Computed values

HSE06 ΔSCF on r2SCAN geometries run on non-crystalline Ga-Zn oxide of metal composition Ga:Zn = 1:1, nearest metal to an H on metal at an O vacancy holding two H (charge 0) (remark: not checked against measurements; a learned potential made the glass; some sites include a lasting rearrangement of the glass) finished: core-level Ga 2p binding-energy shift (relative to its element's mean in the defect-free film, mean over 9 sites where that is Ga) = -0.02 eV, core-level Ga 2p binding-energy shift (relative to its element's mean in the defect-free film, lowest of 9 sites where that is Ga) = -0.64 eV, core-level Ga 2p binding-energy shift (relative to its element's mean in the defect-free film, highest of 9 sites where that is Ga) = 0.40 eV, scatter (1σ) of the core-level Ga 2p binding-energy shift (over 9 sites where that is Ga) = 0.37 eV, core-level Ga 2p binding-energy shift (relative to its element's mean in the defect-free film, mean over the 6 sites where it's bonded to 3 O and 1 H) = -0.15 eV, core-level Ga 2p binding-energy shift (relative to its element's mean in the defect-free film, mean over the 3 sites where it's bonded to 4 O and 1 H) = 0.24 eV